{"compound": "orthorhombic Rh₅Sn₃", "space_group": "Cmmm, orthorhombic", "method": "r2SCAN", "distance between the nearest rhodium and tin atoms [Å]": 2.61}
{"compound": "cubic HfNiRuGa", "space_group": "F4̄3m, cubic", "method": "r2SCAN", "distance between the nearest hafnium and nickel atoms [Å]": 2.66, "distance between the nearest hafnium and ruthenium atoms [Å]": 2.66, "distance between the nearest nickel and gallium atoms [Å]": 2.66}
{"compound": "Rb2CuMgF6", "space_group": "Pmmm", "method": "r²SCAN+U", "distance between the nearest copper and fluorine atoms [Å]": 1.98, "distance between the nearest magnesium and fluorine atoms [Å]": 1.98, "distance between the nearest rubidium and fluorine atoms [Å]": 2.84}
{"compound": "orthorhombic Pd₅Zn₂In", "space_group": "Pbam, orthorhombic", "method": "r2SCAN", "distance between the nearest palladium and zinc atoms [Å]": 2.61, "distance between the nearest palladium and indium atoms [Å]": 2.66}
{"compound": "tetragonal LaIrPdSn₂", "space_group": "P4/nmm, tetragonal", "method": "r2SCAN", "distance between the nearest iridium and tin atoms [Å]": 2.58, "distance between the nearest palladium and tin atoms [Å]": 2.67, "distance between the nearest lanthanum and tin atoms [Å]": 3.48}
{"compound": "tetragonal Mg₅ZnIn", "space_group": "P4/mmm, tetragonal", "method": "r2SCAN", "distance between the nearest magnesium and zinc atoms [Å]": 2.76, "Mg–Mg nearest-neighbor distance [Å]": 3.14, "distance between the nearest magnesium and indium atoms [Å]": 3.16}
{"compound": "orthorhombic Eu₂Si₂O₇", "space_group": "Pnma, orthorhombic", "method": "r2SCAN", "distance between the nearest silicon and oxygen atoms [Å]": 1.60, "distance between the nearest europium and oxygen atoms [Å]": 2.28}
{"compound": "triclinic Li₉CrN₅", "space_group": "P1̄, triclinic", "method": "r2SCAN", "distance between the nearest chromium and nitrogen atoms [Å]": 1.74, "distance between the nearest lithium and nitrogen atoms [Å]": 1.93}
{"compound": "C6H5N5", "space_group": "Cc", "method": "r²SCAN+rVV10", "distance between the nearest hydrogen and nitrogen atoms [Å]": 1.06, "distance between the nearest carbon and hydrogen atoms [Å]": 1.08, "N–N nearest-neighbor distance [Å]": 1.33, "distance between the nearest carbon and nitrogen atoms [Å]": 1.34, "C–C nearest-neighbor distance [Å]": 1.37}
{"compound": "monoclinic Pd₅S₂", "space_group": "C2/c, monoclinic", "method": "r2SCAN", "distance between the nearest palladium and sulfur atoms [Å]": 2.33}
{"compound": "monoclinic Ti₄RhPt₃", "space_group": "Pm, monoclinic", "method": "r2SCAN", "distance between the nearest titanium and rhodium atoms [Å]": 2.51, "distance between the nearest titanium and platinum atoms [Å]": 2.56}
{"compound": "orthorhombic LiCrN₂", "space_group": "Pna2₁, orthorhombic", "method": "r2SCAN", "distance between the nearest chromium and nitrogen atoms [Å]": 1.76, "distance between the nearest lithium and nitrogen atoms [Å]": 2.08}
{"compound": "monoclinic CsPaCl₅", "space_group": "C2/c, monoclinic", "method": "r²SCAN+rVV10", "distance between the nearest protactinium and chlorine atoms [Å]": 2.58, "distance between the nearest cesium and chlorine atoms [Å]": 3.49}
{"compound": "IrAsP", "space_group": "P21/c", "method": "r2SCAN", "distance between the nearest arsenic and phosphorus atoms [Å]": 2.35, "distance between the nearest iridium and phosphorus atoms [Å]": 2.40}
{"compound": "tetragonal Y₂NbRh₅Ga₂", "space_group": "P4/mbm, tetragonal", "method": "r2SCAN", "distance between the nearest rhodium and gallium atoms [Å]": 2.47, "distance between the nearest niobium and rhodium atoms [Å]": 2.73, "distance between the nearest yttrium and gallium atoms [Å]": 2.80}
{"compound": "scheelite-type NaIO₄", "method": "r2SCAN", "distance between the nearest iodine and oxygen atoms [Å]": 1.78, "distance between the nearest sodium and oxygen atoms [Å]": 2.52}
{"compound": "orthorhombic Tb₂Ni₂Sn", "space_group": "Immm, orthorhombic", "method": "r2SCAN", "Ni–Ni nearest-neighbor distance [Å]": 2.37, "distance between the nearest nickel and tin atoms [Å]": 2.68, "distance between the nearest terbium and nickel atoms [Å]": 2.95}
{"compound": "La2Ag4Ga3Sn", "space_group": "P-4m2", "method": "r2SCAN", "distance between the nearest silver and gallium atoms [Å]": 2.53, "distance between the nearest silver and tin atoms [Å]": 2.74, "distance between the nearest lanthanum and gallium atoms [Å]": 3.39}
{"compound": "cubic ScMgPtZn", "space_group": "F4̄3m, cubic", "method": "r2SCAN", "distance between the nearest magnesium and platinum atoms [Å]": 2.80, "distance between the nearest scandium and platinum atoms [Å]": 2.80, "distance between the nearest scandium and zinc atoms [Å]": 2.80}
{"compound": "orthorhombic Ag₃RuCl₈", "space_group": "C222, orthorhombic", "method": "r²SCAN+rVV10", "distance between the nearest ruthenium and chlorine atoms [Å]": 2.33, "distance between the nearest silver and chlorine atoms [Å]": 2.49}
{"compound": "tetragonal Sr₂IrAu₃Ga₄", "space_group": "P4̄m2, tetragonal", "method": "r2SCAN", "distance between the nearest gold and gallium atoms [Å]": 2.55, "distance between the nearest iridium and gallium atoms [Å]": 2.55, "distance between the nearest strontium and gold atoms [Å]": 3.30}
{"compound": "Li2Tl2NiF6", "space_group": "R-3m", "method": "r²SCAN+U", "distance between the nearest lithium and fluorine atoms [Å]": 1.78, "distance between the nearest nickel and fluorine atoms [Å]": 2.02, "distance between the nearest thallium and fluorine atoms [Å]": 2.72}
{"compound": "monoclinic Na₃RuCl₇", "space_group": "Cm, monoclinic", "method": "r²SCAN+rVV10", "distance between the nearest ruthenium and chlorine atoms [Å]": 2.32, "distance between the nearest sodium and chlorine atoms [Å]": 2.57}
{"compound": "rhombohedral SrNi₂TeO₆", "space_group": "R3, rhombohedral", "method": "r²SCAN+U", "distance between the nearest tellurium and oxygen atoms [Å]": 1.95, "distance between the nearest nickel and oxygen atoms [Å]": 2.00, "distance between the nearest strontium and oxygen atoms [Å]": 2.37}
{"compound": "monoclinic GaTaO₄", "space_group": "C2/m, monoclinic", "method": "r2SCAN", "distance between the nearest tantalum and oxygen atoms [Å]": 1.81, "distance between the nearest gallium and oxygen atoms [Å]": 1.87}
{"compound": "tetragonal NaAcO₂", "space_group": "I4₁/amd, tetragonal", "method": "r2SCAN", "distance between the nearest actinium and oxygen atoms [Å]": 2.50, "distance between the nearest sodium and oxygen atoms [Å]": 2.50}
{"compound": "YRhSi", "space_group": "P21/c", "method": "r2SCAN", "distance between the nearest rhodium and silicon atoms [Å]": 2.35, "distance between the nearest yttrium and rhodium atoms [Å]": 2.96}
{"compound": "rhombohedral K₂BaSrI₆", "space_group": "R3, rhombohedral", "method": "r²SCAN+rVV10", "distance between the nearest strontium and iodine atoms [Å]": 3.26, "distance between the nearest barium and iodine atoms [Å]": 3.40, "distance between the nearest potassium and iodine atoms [Å]": 3.44}
{"compound": "tetragonal Sr₂Mg₄Sn₃Ge", "space_group": "P4̄m2, tetragonal", "method": "r2SCAN", "distance between the nearest magnesium and tin atoms [Å]": 2.76, "distance between the nearest magnesium and germanium atoms [Å]": 2.82, "distance between the nearest strontium and magnesium atoms [Å]": 3.61}
{"compound": "triclinic KMn₂O₄", "space_group": "P1̄, triclinic", "method": "r²SCAN+U", "distance between the nearest manganese and oxygen atoms [Å]": 1.89, "distance between the nearest potassium and oxygen atoms [Å]": 2.67}
{"compound": "orthorhombic RbNp₂F₇", "space_group": "Cmmm, orthorhombic", "method": "r2SCAN", "distance between the nearest neptunium and fluorine atoms [Å]": 2.31, "distance between the nearest rubidium and fluorine atoms [Å]": 3.18}
{"compound": "AgIn5Ga4", "space_group": "P4/mmm", "method": "r2SCAN", "distance between the nearest silver and indium atoms [Å]": 3.04, "distance between the nearest indium and gallium atoms [Å]": 3.12}